Computed values

[r2SCAN with HSE06 band edges] barium tetragermanate-type BaSi4O9 [P321, #150], Ba vacancy (VBa), optimal growth conditions for forming the defect (remark: further charges may be stable): charge-state +2 formation energy (EF at the VB maximum) = 4.58 eV, charge-state 0 formation energy (EF at the VB maximum) = 5.41 eV, charge-state -1 formation energy (EF at the VB maximum) = 5.79 eV, charge-state -2 formation energy (EF at the VB maximum) = 7.81 eV
[HSE] 2H-MoS2, Se-for-S substitution neighboring a C-for-S substitution (SeS–CS) (remark: shallow levels aren't counted): upper limit of the stable charge-state range = 0 e
[DD-RSH-CAM] SrAu2S2 [I41/amd, #141], interstitial H atom (H_i): (+1/-1) defect level above the top of the valence band = 2.00 eV, (+1/-1) defect level below the bottom of the conduction band = 0.95 eV
[HSE] orthorhombic Sr2Ge [Pnma], (001) surface, ending in Sr over Ge, from the bulk band edges: ionization energy = 2.51 eV
[r2SCAN+rVV10] MgBi2 [I4/mmm, #139]: lattice strain on going from bulk to free-standing monolayer = 1.8 %, interlayer spacing in the crystal = 6.00 Å, shortest interatomic distance between layers = 3.87 Å
[RPA+ on r2SCAN's orbitals] AlAs, H migration by the interstitial mechanism, zinc-blende, charge -1: migration energy for three-dimensional diffusion = 1.31 eV
[r2SCAN+rVV10] Ni2MnTe3 [P21/m]: E_exfol = 26.0 meV Å⁻², E_exf = 87 meV per atom, density of states D(EF) of the free-standing layer = 0.72 per eV per atom, Φ_monolayer = 4.77 eV, monolayer total magnetic moment = 2.04 μB per formula unit
[r2SCAN with HSE06 band edges] CdZnSi2P4 [I-4, #82], As-for-Si substitution (AsSi), 2b lattice site, (x, y, z) = (0, 0, 0.5), growth limit where this defect forms most easily: charge-state +1 formation energy (EF at the VB maximum) = 0.00 eV, charge-state 0 formation energy (EF at the VB maximum) = 1.59 eV, charge-state -1 formation energy (EF at the VB maximum) = 3.50 eV
[r²SCAN] BaGa2O4(0001) [P6322, #182], Ga-terminated, with 3 O beneath, from the bulk band edges: ionization energy = 6.70 eV
[HSE] CoC2O4·2H2O(100) [C2/c, #15], H-terminated, with O beneath, from the bulk band edges: electron affinity χ = 2.06 eV
[r²SCAN] Nb2O3(21-34) [R-3, #148], Nb2O3-terminated, with Nb2O3 beneath: directionally averaged tensile surface stress = 2.0 N/m
[r2SCAN+rVV10] rock-salt HgTe(210) [Fm-3m, #225], HgTe-terminated, with HgTe beneath: out-of-plane displacement of outer tellurium atoms (positive away from the slab centre) = 0.06 Å, out-of-plane displacement of outer mercury atoms (positive away from the slab centre) = -0.24 Å
[r2SCAN+rVV10] LaC [C2/m, #12]: E_exfol = 66.0 meV Å⁻², E_exf = 244 meV per atom, density of states D(EF) of the free-standing layer = 0.50 per eV per atom, Φ_monolayer = 3.19 eV, monolayer total magnetic moment = 0.55 μB per formula unit
[r²SCAN] orthorhombic MoGe2, single sulfur impurity atom (remark: it replaces Ge): solution enthalpy at the solid solubility limit = 1.78 eV, ΔV on adding the solute = -1.9 Å³ per solute atom
[HSE] tetragonal PbTiO3, Pb vacancy (VPb) (remark: further charges may be stable): (+2/-2) defect level above the top of the valence band = 0.10 eV, (+2/-2) defect level below the bottom of the conduction band = 3.02 eV
[r²SCAN] La0.5Bi1.5O2Te [I4/mmm, #139], randomly mixed alloy: average nearest-neighbor distance d(Bi–O) = 2.33 Å, average nearest-neighbor distance d(La–O) = 2.42 Å
[HSE] ZnAlAsSe [R3m], F on Se's site: (+1/-1) defect level above the top of the valence band = 1.80 eV, (+1/-1) defect level below the bottom of the conduction band = 0.62 eV
[r2SCAN+rVV10] B2S3 [P21/c], (100) surface, ending in B over 2 S and B: surface energy σ = 0.28 J/m²
[r²SCAN] SrNi2Al9(10-10) [P6/mmm, #191], SrAl-terminated, with 2 Al beneath and, on the other side, terminated by 2 Al, with Ni beneath: surface energy averaged over both terminations = 1.11 J/m², mean tensile surface stress averaged over in-plane directions = 1.1 N/m
[HSE] HfZrO4 [Pc, #7], W-for-Hf substitution neighboring a La-for-Zr substitution (WHf–LaZr), chemically ordered alloy (remark: La_Zr–W_Hf(-7) may not be converged; some electrons of La_Zr–W_Hf(-7) may be the host's own; the host may rearrange around La_Zr–W_Hf(-7); some electrons of W_Hf(-6) may be the host's own; W_Hf(-6) may not be converged; the host may rearrange around W_Hf(-6)): binding energy Eb for La_Zr′ + W_Hf′′′′′′ -> (La_Zr–W_Hf)′′′′′′′ (positive = bound) = -0.25 eV
[HSE] B1 MgO, F-for-O substitution neighboring a F-for-O substitution (FO–FO) (remark: shallow levels aren't counted): upper limit of the stable charge-state range = 2 e, lowest stable net charge = 0 e
[HSE] α-quartz-type GaAsO4 [P3121], Mo on As's site: (+1/0) defect level above the top of the valence band = 4.31 eV, (+1/0) defect level below the bottom of the conduction band = 1.10 eV, (0/-1) defect level above the top of the valence band = 4.80 eV, (0/-1) defect level below the bottom of the conduction band = 0.61 eV
[r2SCAN with HSE06 band edges] Mg3ZnO4 [Pmmm, #47], Cl-for-O substitution (ClO), 2s site at (0.5, 0, 0.24), at the chemical potential limit giving the lowest defect formation energy: defect formation energy E^f for a mid-gap Fermi level = 2.56 eV
[HSE] chalcopyrite ZnSnN2 [I-42d, #122], Ni-for-Sn substitution (NiSn): (0/-1) defect level above the top of the valence band = 0.45 eV, (0/-1) defect level below the bottom of the conduction band = 0.73 eV
[r²SCAN] Ba2Zn2B6O13(001) [P-1, #2], O-terminated, with Zn beneath: calculated surface bandgap Eg = 4.16 eV
[r²SCAN] Ho2RuB6 [Pbam, #55], neutral Ru vacancy (VRu), Ru-rich chemical potentials: E_f = 3.48 eV
[r²SCAN] NiSc7Cl12(10-10) [R-3, #148], Cl-terminated, with Cl, Cl, a half layer of Sc, ScCl, Cl, ScCl and NiSc beneath: directionally averaged tensile surface stress = -0.1 N/m
[HSE] Zn2TeS(010) [Cm, #8], Zn2TeS-terminated, with Zn2TeS beneath, from the bulk band edges: ionization energy = 5.69 eV
[HSE] rutile GeO2 [P42/mnm, #136], vacancy-mediated Sc diffusion on the Ge sublattice, -5 charge state (remark: The guest and the vacancy have formal charges of one sign, so they may repel, and be kept together only by the definition): energy barrier for migration along [0 0 1] = 2.82 eV, maximum saddle-point energy of jumps in which the solute moves = 2.85 eV
[r²SCAN] Y5Ge4(110) [Cmce, #64], Y-terminated, with Ge beneath: electron work function = 3.82 eV
[r²SCAN] β-Si3N4, Hf-for-Si substitution neighboring an Al-for-Si substitution (HfSi–AlSi) (remark: some electrons of Al_Si–Hf_Si(-2) may be the host's own; some electrons of Al_Si–Hf_Si(-3) may be the host's own): (-2/-3) defect level above the top of the valence band = 4.77 eV
[HSE] Sr6Pt(CN2)2N3(110) [P21212, #18], Sr-terminated, with N, Sr, N and N beneath, from the bulk band edges: electron affinity χ = 1.45 eV